1. LaFClI [R3m, rhombohedral], (0001) plane strained biaxially by +0.75%: rVV10 total energy per atom referenced to zero strain 1.156 meV per atom, average in-plane stress (tensile positive) 0.880 GPa